Simulation summary

Ba$_{8}$In$_{2}$Rh in #12 by r2SCAN meta-GGA → In 5p orbital occupancy per atom 3.6, centre of gravity of the occupied In 5p states with respect to the Fermi energy -0.76 eV